Calculated properties

Task: estimate the PBEsol result for a (110) slab of intermetallic PtAg$_{3}$Zn$_{4}$ (slab thickness of about 8 Å).
Answer: near-Fermi-level density of states (DOS, window half-width ≈ 0.2 eV) 0.345 states/eV per atom

Task: estimate the r2SCAN result for BaRhCu2 [R-3m].
Answer: near-Fermi-level density of states (DOS, window half-width ≈ 0.2 eV) 0.488 states/eV per atom and mean Fermi speed 4.996 10⁵ m/s

Q: What does HSE06 give for a (11-20)-oriented surface of titanium indium tin carbide Ti$_{4}$InSnC$_{2}$ [P-6m2, no. 187] (7.8-Å-thick slab)?
A: The near-Fermi-level density of states (DOS, window half-width ≈ 0.2 eV) is 0.425 states/eV per atom.

Task: estimate the PBEsol result for the (110) surface of Mg5PdCu4 [P4/mmm] (4.4 Å film).
Answer: near-Fermi-level density of states (DOS, window half-width ≈ 0.2 eV) 0.482 states/eV per atom